Calculated properties

Ru(cyclo[CH2CHCHCHCHCH])(CO)3 adsorbed on Al/Ru-terminated RuAl(110) by r2SCAN+rVV10//rev-vdW-DF2 (remark: the same calculation in rev-vdW-DF2 missed its lab check; a ligand is bound by another atom than usual; the slab's lower magnetic state isn't used) → E_form using solid Ru and CH₄, H₂O and H₂ gases as references 9.52 eV
OH adsorbed on Rh(211) precovered with 1.7 acac per nm², 1.78 nm² cell, acac: acetylacetonate by rev-vdW-DF2 (remark: this method missed its lab check on clean surfaces) → formation energy relative to H₂O(g) and H₂(g) -0.56 eV
RhCl on Al/Rh-terminated RhAl(110) in the presence of preadsorbed iodine (4.9 × 10¹⁴ atoms/cm²), supercell area of 1.01 nm² by optB88-vdW//rev-vdW-DF2 (remark: the same calculation in rev-vdW-DF2 missed its lab check on clean surfaces) → formation energy, ΔE_form, using solid Rh, HCl gas and H₂ gas as references -0.54 eV, shift in adsorption energy vs. the clean surface (positive if weaker) -0.26 eV
CH₂OH* on Ru(101̄5) bearing 2.4 pre-adsorbed N,N′-dimethylacetamidinate (Me-amd) ligands per nm², 1.69 nm² cell, Me-amd: N,N'-dimethylacetamidinate by optB88-vdW//rev-vdW-DF2 (remark: the same calculation in rev-vdW-DF2 missed its lab check on clean surfaces) → E_f [CH₄(g)/H₂O(g)/H₂(g) reference] 0.80 eV
C at an interstitial site near the interface of nitrided SiO₂ on 4H-SiC(112̄0), 0.1 Å into the amorphous SiO2 from interface 2, bonded to 1 H + 1 N + 1 Si at charge +2, bonded to 1 O + 2 Si at charge -2, Fermi level at the VBM of 4H-SiC, against graphite by DFT-HSE06 (remark: one site in one model; includes a wider rearrangement of the stack; its rebonding leaves an atom further out short of a bond; not checked against measurements) → formation energy, charge state -1 7.25 eV
PF₃-precovered Ir(111) (2.9 PF₃ per nm²) with adsorbed COOH, supercell area of 1.03 nm² by r2SCAN+rVV10//rev-vdW-DF2 (remark: the same calculation in rev-vdW-DF2 missed its lab check on clean surfaces) → E_f [H₂O(g)/CH₄(g)/H₂(g) reference] 1.01 eV, shift in adsorption energy vs. the clean surface (positive if weaker) -0.04 eV
Mo(CH3C(O)CC(CH3)O)(acac) adsorbed on Mo(110) precovered with 11.4 O per nm², 1.75 nm² cell, acac: acetylacetonate by optB88-vdW//rev-vdW-DF2 (remark: the same calculation in rev-vdW-DF2 missed its lab check on clean surfaces; the layer rearranges into a higher form than its reference, and a lower one may exist; an adsorbed state may be short-lived; the layer has a lower arrangement that the search missed) → E_form using solid Mo and CH₄, H₂O and H₂ gases as references 9.02 eV, shift in adsorption energy vs. the clean surface (positive if weaker) 3.68 eV
adsorbed Al(N(CH₃)₂)Cl on NiAl(100) with Al termination by r2SCAN+rVV10//rev-vdW-DF2 (remark: the same calculation in rev-vdW-DF2 missed its lab check) → formation energy relative to Al(s), CH₄(g), NH₃(g), HCl(g) and H₂(g) -1.64 eV